## the product complex of the gas-phase ligand exchange Al(N(CH3)2)3 + Si2H6 → AlH(N(CH3)2)2 + CH3N(CH3)SiH2SiH3, singlet
ωB97X-D3(BJ) results
Al-N distance (bond that the reaction breaks): 2.03 Å
Al-N Mayer bond order (bond that the reaction breaks): 0.52
Si-H distance (bond that the reaction breaks): 3.47 Å
Si-H Mayer bond order (bond that the reaction breaks): 0.00
Al-H distance (bond that the reaction forms): 1.60 Å
Al-H Mayer bond order (bond that the reaction forms): 1.02

## the gas-phase protolysis Al(CH3)(NH2)Cl + NH3 → Al(NH2)2Cl + CH4
ωB97X-D3(BJ) results
Al-N distance (new bond in the first product): 1.76 Å
Al-N Mayer bond order (new bond in the first product): 1.23
Hirshfeld charge on the Al in the first product: 0.58 e
H-C distance (new bond in the second product): 1.10 Å
H-C Mayer bond order (new bond in the second product): 1.00